DFT results

r2SCAN+D3(BJ) gives a neutral O-site vacancy (site 9 of 12) in triclinic BaPdI$_4$O$_{12}$ in #1 (36-site supercell, all Δμ = 0 relative to the elemental phases) an E$_{form}$ of 1.71 eV. GGA-PBEsol gives hexagonal dipotassium ditelluride(11$\bar{2}$0) surface in #194 (11.1 Å thick) an E$_{vac}$ − E$_{CBM}$ of 2.46 eV. GGA-PBEsol predicts that a (100) film of Zr2ZnIn (about 11 Å thick ({110} on the underlying tetragonal axes)) has a work function of 3.90 eV. SCAN+rVV10 predicts that rhombohedral Zn$_4$SiGe$_3$O$_{12}$ in #146 has a harmonic average of the effective mass of holes over crystal directions of 2.296 m₀. Measurements on SiO2 (phase not stated) find a mean surface energy of 0.287 J/m². HSEsol gives a (100)-oriented surface of stishovite (silica) in #136 (8.4 Å thick) (remark: doubtful: it includes the strain energy of another functional's geometry) a specific surface energy of 1.47 J m-2. LDA predicts that orthorhombic TiCoGa$_2$(001) surface in #63 (12.3 Å thick) has a DOS within ~0.2 eV of E$_F$ of 0.498 states/eV per atom. r²SCAN gives orthorhombic Cs$_2$NiPo$_2$(010) surface in #71 (12.6 Å thick) a specific surface energy of 0.34 J m-2. r²SCAN predicts that a neutral Al-on-Pt antisite defect in tetragonal RhPtNiAl$_3$ in #99 (24-site supercell, all Δμ = 0 relative to the elemental phases) has an E$_{form}$ of 1.98 eV. GGA-PBEsol predicts that a neutral Pd-site vacancy in rhombohedral Ba$_2$Pd$_6$SiP in #166 (30-site supercell, all Δμ = 0 relative to the elemental phases) has an E$_{form}$ of 1.19 eV. HSE06 gives a neutral Zr interstitial in tetragonal Zr$_2$InGa$_2$ in #127 (30-atom supercell) a DOS within ~0.4 eV of E$_F$ of 0.412 states/eV per atom. GGA-PBEsol gives monoclinic Ga$_7$P$_2$As$_5$ in #8 a theoretical widest gap in the density of states around E$_F$ of 0.766 eV and a theoretical E$_{LUMO}$ − E$_{HOMO}$ of 0.766 eV. r²SCAN gives the (001) surface of B19 WIr in Pmma (19.2 Å film) a mean nearest-neighbour distance of 2.715 Å, an extent of the slab's atomic coordinates along the surface normal of 17.45 Å and a shortest interatomic distance of 2.690 Å.